We ran r²SCAN on ZrCoRhIn (F-43m) and found that its interband imaginary permittivity ε″ at 0.5 eV is 41, its interband imaginary permittivity ε″ at 0.75 eV is 19, its interband imaginary permittivity ε″ at 1 eV is 18, its interband imaginary permittivity ε″ at 1.25 eV is 19, its interband imaginary permittivity ε″ at 1.5 eV is 17 and its interband imaginary permittivity ε″ at 2 eV is 17.
We ran r²SCAN on Mn4Ti5V (#123) and found that its interband imaginary permittivity ε″ at 0.5 eV is 74, its interband imaginary permittivity ε″ at 0.75 eV is 42, its interband imaginary permittivity ε″ at 1 eV is 27, its interband imaginary permittivity ε″ at 1.25 eV is 20, its interband imaginary permittivity ε″ at 1.5 eV is 16 and its interband imaginary permittivity ε″ at 2 eV is 16.
We ran r²SCAN on Au4La5Zn (#123) and found that its interband imaginary permittivity ε″ at 3 eV is 4.6 and its interband imaginary permittivity ε″ at 5 eV is 9.1.
When Ir2GeSi (P21/c) is calculated with r²SCAN, the interband imaginary permittivity ε″ at 0.5 eV is 27, the interband imaginary permittivity ε″ at 0.75 eV is 15, the interband imaginary permittivity ε″ at 1 eV is 13, the interband imaginary permittivity ε″ at 1.25 eV is 9.9, the interband imaginary permittivity ε″ at 1.5 eV is 8.9 and the interband imaginary permittivity ε″ at 2 eV is 9.1.
We ran r²SCAN on Ru2Zr (#227) and found that its interband imaginary permittivity ε″ at 3 eV is 15 and its interband imaginary permittivity ε″ at 5 eV is 12.
We ran r²SCAN on MgNi2Sn2 (#59) and found that its interband imaginary permittivity ε″ at 3 eV is 12 and its interband imaginary permittivity ε″ at 5 eV is 9.0.
When Au2In2Sr (#129) is calculated with r²SCAN, the interband imaginary permittivity ε″ at 3 eV is 4.8 and the interband imaginary permittivity ε″ at 5 eV is 5.0.
When CeMgRhRu (#47) is calculated with r²SCAN, the interband imaginary permittivity ε″ at 3 eV is 23 and the interband imaginary permittivity ε″ at 5 eV is 11.
We ran r2SCAN+rVV10 on Ca4LaTe5 (I4/mmm) and found that its interband imaginary permittivity ε″ at 0.5 eV is 0.18, its interband imaginary permittivity ε″ at 0.75 eV is 10, its interband imaginary permittivity ε″ at 1 eV is 2.2, its interband imaginary permittivity ε″ at 1.25 eV is 0.99, its interband imaginary permittivity ε″ at 1.5 eV is 1.4 and its interband imaginary permittivity ε″ at 2 eV is 0.63.
We ran r2SCAN+rVV10 on BiSn3 (#71) and found that its interband imaginary permittivity ε″ at 3 eV is 6.1 and its interband imaginary permittivity ε″ at 5 eV is 3.8.
When SScZr (#129) is calculated with r²SCAN, the interband imaginary permittivity ε″ at 3 eV is 7.3 and the interband imaginary permittivity ε″ at 5 eV is 7.6.
We ran r²SCAN on SrLaZn4 (Pmmm) and found that its interband imaginary permittivity ε″ at 3 eV is 3.8 and its interband imaginary permittivity ε″ at 5 eV is 5.9.
We ran r²SCAN on AgAlLi4 (#71) and found that its interband imaginary permittivity ε″ at 0.5 eV is 57, its interband imaginary permittivity ε″ at 0.75 eV is 65, its interband imaginary permittivity ε″ at 1 eV is 36, its interband imaginary permittivity ε″ at 1.25 eV is 18, its interband imaginary permittivity ε″ at 1.5 eV is 12 and its interband imaginary permittivity ε″ at 2 eV is 7.9.
We ran r²SCAN on Ni7V (#225) and found that its interband imaginary permittivity ε″ at 3 eV is 15 and its interband imaginary permittivity ε″ at 5 eV is 5.0.
When Pd4AuZn3 (P4/mmm) is calculated with r²SCAN, the interband imaginary permittivity ε″ at 0.5 eV is 32, the interband imaginary permittivity ε″ at 0.75 eV is 29, the interband imaginary permittivity ε″ at 1 eV is 21, the interband imaginary permittivity ε″ at 1.25 eV is 21, the interband imaginary permittivity ε″ at 1.5 eV is 18 and the interband imaginary permittivity ε″ at 2 eV is 15.
When CaIr4Mg (#216) is calculated with r²SCAN, the interband imaginary permittivity ε″ at 3 eV is 11 and the interband imaginary permittivity ε″ at 5 eV is 6.1.